| crystal | functional | remark | log10 of the forward rate constant in s⁻¹ at 200 °C | log10 of the forward rate constant in s⁻¹ at 300 °C | log10 of the forward rate constant in s⁻¹ at 400 °C |
|---|---|---|---|---|---|
| decomposition of adsorbed Ti(CH₃CH(CH₂)CH₃)Br₃ into adsorbed TiBr₃ and adsorbed CH₃CH(CH₂)CH₃ on the Al-terminated (110) surface of Al₃Ti | harmonic transition-state theory on rev-vdW-DF2 | this method missed its lab check on barriers | 8.4 | 9.2 | 9.7 |